DFT results

RbLiHgSe2 in I-4m2 by HSE06 => calculated least direct gap 1.57 eV, calculated band gap with spin-orbit coupling 1.50 eV, calculated least direct gap with spin-orbit coupling 1.50 eV
AgPtF6 in C2/m by HSE06 => calculated least direct gap 1.53 eV